First-principles data

Calculations on a Zn atom (bonded to 4 O at 1.92 to 2.29 Å) in non-crystalline In–Ga–Zn oxide with [In]:[Ga]:[Zn] = 1:4:1 (melt-quench model no. 1, without defects) with HSE06 on r2SCAN geometries (remark: such values missed their lab check; a learned potential made the glass) yield a ⁶⁷Zn quadrupole coupling C_Q (eQV_zz/h) of 34.1 MHz.

Calculations on a Zn atom (bonded to 4 O; 3.89 Å from the defect) at interstitial H (charge -1; as H on metal; nearest metals In at 1.8 Å, Ga at 2.2 Å, Zn at 2.3 Å, In at 3.1 Å and In at 3.3 Å) in non-crystalline In–Ga–Zn oxide with [In]:[Ga]:[Zn] = 3:1:2 with LAK on r2SCAN geometries (remark: such values missed their lab check; a learned potential made the glass; usually not the lowest form at this charge) yield a ⁶⁷Zn quadrupole coupling C_Q (eQV_zz/h) of 25.8 MHz.

Calculations on a Zn atom (bonded to 4 O; 3.80 Å from the defect) at interstitial H (charge -1; as a hydroxyl; nearest metals Ga at 2.5 Å, Ga at 2.7 Å, In at 2.7 Å, Ga at 3.3 Å and Zn at 3.3 Å) in reduced-density amorphous InGaZnO₄ (ρ = 5.24 g cm⁻³) with LAK on r2SCAN geometries (remark: such values missed their lab check; a learned potential made the glass; metals trap two of the electrons, and in HSE06 such forms are almost never as stable as charge +1; includes a lasting rearrangement of the glass) yield a ⁶⁷Zn quadrupole coupling C_Q (eQV_zz/h) of 40.7 MHz.

With HSE06 on r2SCAN geometries, we obtain for a Zn atom (bonded to 4 O; 3.76 Å from the defect) at an O vacancy (charge +2; the missing O was bonded to 4 Zn; nearest metals Zn at 1.9 Å, Zn at 2.4 Å, Zn at 2.7 Å, Zn at 2.8 Å and Ga at 3.1 Å) in amorphous gallium zinc oxide with an atomic Ga:Zn ratio of 1:5 (remark: such values missed their lab check; a learned potential made the glass; includes a lasting rearrangement of the glass) a ⁶⁷Zn quadrupole coupling C_Q (eQV_zz/h) of 20.6 MHz.

Calculations on a Zn atom (bonded to 4 O at 1.94 to 2.02 Å) in amorphous indium zinc oxide with an atomic In:Zn ratio of 1:3 (melt-quench model no. 3, without defects) with r2SCAN (remark: such values missed their lab check; a learned potential made the glass) yield a ⁶⁷Zn quadrupole coupling C_Q (eQV_zz/h) of 16.1 MHz and a quadrupolar asymmetry parameter ηQ of 0.78.

Calculations on a Zn atom (bonded to 4 O at 1.93 to 2.04 Å) (the higher in coupling of 2 such) in non-crystalline In–Ga–Zn oxide with [In]:[Ga]:[Zn] = 5:1:3 (melt-quench model no. 3, without defects) with HSE06 on r2SCAN geometries (remark: such values missed their lab check; a learned potential made the glass) yield a ⁶⁷Zn quadrupole coupling C_Q (eQV_zz/h) of 20.7 MHz.

With LAK on r2SCAN geometries, we obtain for a Zn atom (bonded to 4 O; 3.78 Å from the defect) at an O vacancy (charge +2; the missing O was bonded to 1 In and 3 Zn; nearest metals Zn at 1.8 Å, Zn at 2.4 Å, Zn at 2.5 Å, Zn at 2.9 Å and In at 3.2 Å) in amorphous In-Ga-Zn oxide (In:Ga:Zn = 5:1:6) (remark: such values missed their lab check; a learned potential made the glass) a ⁶⁷Zn quadrupole coupling C_Q (eQV_zz/h) of 24.1 MHz.

Calculations on a Zn atom (neighbours O at 1.91, 1.91 and 2.06 Å; H at 1.64 Å; nearest metal Ga at 3.01 Å; 1.64 Å from the defect) at an O vacancy holding one H (charge -1; as H on metal; the missing O was bonded to 3 In and 1 Zn; nearest metals Ga at 1.7 Å, In at 1.7 Å, In at 2.5 Å, In at 2.9 Å and Zn at 3.2 Å) in amorphous In-Ga-Zn oxide (In:Ga:Zn = 4:1:1) with r2SCAN (remark: such values missed their lab check; a learned potential made the glass; metals trap two of the electrons, and in HSE06 such forms are almost never as stable as charge +1; the sign means little, as η is near 1) yield a ⁶⁷Zn quadrupole coupling C_Q (eQV_zz/h) of -18.3 MHz and a quadrupolar asymmetry parameter ηQ of 0.95.

Calculations on a Zn atom (bonded to 5 O; 3.22 Å from the defect) at an O vacancy holding one H (charge -1; as H on metal; the missing O was bonded to 2 Ga and 1 Zn; nearest metals Ga at 1.8 Å, Zn at 1.9 Å, Ga at 2.7 Å, Ga at 3.1 Å and Ga at 3.4 Å) in non-crystalline In–Ga–Zn oxide with [In]:[Ga]:[Zn] = 1:1:4 with HSE06 on r2SCAN geometries (remark: such values missed their lab check; a learned potential made the glass; it may ionize in a larger cell; metals trap two of the electrons, and in HSE06 such forms are almost never as stable as charge +1) yield a ⁶⁷Zn quadrupole coupling C_Q (eQV_zz/h) of 7.6 MHz.

With r2SCAN, we obtain for a Zn atom (bonded to 6 O; to 5 O without the defect; 3.64 Å from the defect) at an O vacancy (charge +2; the missing O was bonded to 2 In, 1 Ga and 1 Zn; nearest metals Ga at 2.0 Å, In at 2.1 Å, In at 2.5 Å, Zn at 2.6 Å and Zn at 3.2 Å) in non-crystalline In–Ga–Zn oxide with [In]:[Ga]:[Zn] = 4:2:3 (remark: such values missed their lab check; a learned potential made the glass; the sign means little, as η is near 1) a ⁶⁷Zn quadrupole coupling C_Q (eQV_zz/h) of -10.6 MHz and a quadrupolar asymmetry parameter ηQ of 0.94.

With r2SCAN, we obtain for a Zn atom (bonded to 4 O; 3.46 Å from the defect) at an O vacancy holding two H (charge +2; as one H on metal and a hydroxyl; the missing O was bonded to 1 In and 2 Zn; nearest metals Zn at 1.9 Å, In at 2.2 Å, Zn at 2.4 Å, In at 3.1 Å and Zn at 3.6 Å) in non-crystalline In–Ga–Zn oxide with [In]:[Ga]:[Zn] = 2:1:3 (remark: such values missed their lab check; a learned potential made the glass) a ⁶⁷Zn quadrupole coupling C_Q (eQV_zz/h) of 17.4 MHz and a quadrupolar asymmetry parameter ηQ of 0.79.

With HSE06 on r2SCAN geometries, we obtain for a Zn atom (bonded to 5 O; to 4 O without the defect; 3.56 Å from the defect) at interstitial H (charge -1; as a hydroxyl; nearest metals Ga at 2.4 Å, In at 2.6 Å, Ga at 2.6 Å, In at 3.0 Å and Zn at 3.1 Å) in non-crystalline In–Ga–Zn oxide with [In]:[Ga]:[Zn] = 2:3:1 (remark: such values missed their lab check; a learned potential made the glass; metals trap two of the electrons, and in HSE06 such forms are almost never as stable as charge +1) a ⁶⁷Zn quadrupole coupling C_Q (eQV_zz/h) of 14.7 MHz.

Calculations on a Zn atom (bonded to 4 O at 1.95 to 2.00 Å) (the lower in coupling of 2 such) in amorphous indium zinc oxide with an atomic In:Zn ratio of 1:5 (melt-quench model no. 1, without defects) with r2SCAN (remark: such values missed their lab check; a learned potential made the glass) yield a ⁶⁷Zn quadrupole coupling C_Q (eQV_zz/h) of 6.0 MHz and a quadrupolar asymmetry parameter ηQ of 0.35.

Calculations on a Zn atom (bonded to 5 O; to 4 O without the defect; 3.73 Å from the defect) at interstitial H (charge -1; as H on metal; nearest metals Ga at 1.7 Å, Zn at 1.7 Å, Ga at 2.5 Å, Zn at 2.7 Å and Ga at 3.0 Å) in non-crystalline In–Ga–Zn oxide with [In]:[Ga]:[Zn] = 1:2:1 with LAK on r2SCAN geometries (remark: such values missed their lab check; a learned potential made the glass; usually not the lowest form at this charge; includes a lasting rearrangement of the glass) yield a ⁶⁷Zn quadrupole coupling C_Q (eQV_zz/h) of 24.6 MHz.

Calculations on a Zn atom (bonded to 4 O; to 5 O without the defect; 2.18 Å from the defect) at an O vacancy (charge +2; the missing O was bonded to 4 Zn; nearest metals Zn at 2.2 Å, Zn at 2.3 Å, Zn at 2.5 Å, Zn at 2.6 Å and Zn at 2.7 Å) in amorphous In-Ga-Zn oxide (In:Ga:Zn = 1:3:6) with HSE06 on r2SCAN geometries (remark: such values missed their lab check; a learned potential made the glass) yield a ⁶⁷Zn quadrupole coupling C_Q (eQV_zz/h) of 33.2 MHz.

With r2SCAN, we obtain for a Zn atom (bonded to 5 O at 2.01 to 2.24 Å) in non-crystalline In–Ga–Zn oxide with [In]:[Ga]:[Zn] = 1:1:2 (melt-quench model no. 4, without defects) (remark: such values missed their lab check; a learned potential made the glass) a ⁶⁷Zn quadrupole coupling C_Q (eQV_zz/h) of -8.4 MHz and a quadrupolar asymmetry parameter ηQ of 0.89.

Calculations on a Zn atom (bonded to 4 O at 1.91 to 2.12 Å) in amorphous In-Zn oxide (In:Zn = 1:2) (defect-free, quenched sample 2) with r2SCAN with semicore states (remark: such values missed their lab check; a learned potential made the glass) yield a ⁶⁷Zn quadrupole coupling C_Q (eQV_zz/h) of 15.5 MHz.

With r2SCAN with semicore states, we obtain for a Zn atom (bonded to 4 O at 1.88 to 2.02 Å) in amorphous indium zinc oxide with an atomic In:Zn ratio of 1:1 (melt-quench model no. 3, without defects) (remark: such values missed their lab check; a learned potential made the glass; the sign means little, as η is near 1) a ⁶⁷Zn quadrupole coupling C_Q (eQV_zz/h) of -16.7 MHz.

Calculations on a Zn atom (bonded to 4 O; 2.72 Å from the defect) at interstitial H (charge -1; as a hydroxyl; nearest metals In at 2.6 Å, In at 2.6 Å, Zn at 2.7 Å, Zn at 2.8 Å and Zn at 3.0 Å) in amorphous In-Ga-Zn oxide (In:Ga:Zn = 2:1:2) with LAK on r2SCAN geometries (remark: such values missed their lab check; a learned potential made the glass; it may ionize in a larger cell; metals trap two of the electrons, and in HSE06 such forms are almost never as stable as charge +1; includes a lasting rearrangement of the glass) yield a ⁶⁷Zn quadrupole coupling C_Q (eQV_zz/h) of -23.8 MHz.

With r2SCAN, we obtain for a Zn atom (bonded to 3 O; to 4 O without the defect; 2.00 Å from the defect) at an O vacancy (charge 0; the missing O was bonded to 1 In and 3 Zn; nearest metals In at 1.2 Å, Zn at 2.0 Å, Zn at 2.4 Å, Zn at 2.8 Å and Zn at 3.3 Å) in non-crystalline In–Ga–Zn oxide with [In]:[Ga]:[Zn] = 3:1:1 (remark: such values missed their lab check; a learned potential made the glass) a ⁶⁷Zn quadrupole coupling C_Q (eQV_zz/h) of 20.6 MHz and a quadrupolar asymmetry parameter ηQ of 0.42.

With r2SCAN, we obtain for a Zn atom (bonded to 4 O; 3.34 Å from the defect) at an O vacancy holding two H (charge 0; as two H on metals; the missing O was bonded to 2 In and 2 Zn; nearest metals Zn at 2.0 Å, In at 2.1 Å, In at 2.2 Å, Zn at 2.5 Å and Zn at 3.4 Å) in non-crystalline In–Ga–Zn oxide with [In]:[Ga]:[Zn] = 2:1:1 (remark: such values missed their lab check; a learned potential made the glass) a ⁶⁷Zn quadrupole coupling C_Q (eQV_zz/h) of -20.4 MHz and a quadrupolar asymmetry parameter ηQ of 0.69.

With r2SCAN, we obtain for a Zn atom (bonded to 4 O; 3.44 Å from the defect) at an O vacancy holding one H (charge -1; as H on metal; the missing O was bonded to 1 Ga and 3 Zn; nearest metals Zn at 1.5 Å, Zn at 1.6 Å, Zn at 1.8 Å, Zn at 2.0 Å and Zn at 3.3 Å) in amorphous gallium zinc oxide with an atomic Ga:Zn ratio of 1:2 (remark: such values missed their lab check; a learned potential made the glass; metals trap two of the electrons, and in HSE06 such forms are almost never as stable as charge +1; the sign means little, as η is near 1) a ⁶⁷Zn quadrupole coupling C_Q (eQV_zz/h) of 9.7 MHz and a quadrupolar asymmetry parameter ηQ of 0.97.